Q: What does RPBE on r2SCAN geometries give for substitutional Ru on the W site in amorphous W<sub>36</sub>Si<sub>14</sub>N<sub>50</sub> (unweighted average over sites) (remark: not checked against measurements; a learned potential made the glass; some hops don't start from their lowest state; only 2 sites gave a value; sites were chosen for an easy hop of the host's atom)?
A: The activation energy of the vacancy hop relative to that of W itself (difference in barriers minus vacancy binding) is -0.09 eV.

Task: estimate the PBEsol on r2SCAN geometries result for substitutional Ag on the W site in amorphous W<sub>36</sub>Si<sub>14</sub>N<sub>50</sub> (unweighted average over sites) (remark: not checked against measurements; a learned potential made the glass; some hops end in hardly any well; some hops differ from the host atom's; only 1 site gave a value; sites were chosen for an easy hop of the host's atom).
Answer: activation energy of the vacancy hop relative to that of W itself (difference in barriers minus vacancy binding) -1.26 eV